InAlO3 (R3c, rhombohedral) / LDA / elastic constant C33 255.5 GPa / elastic constant C44 99.60 GPa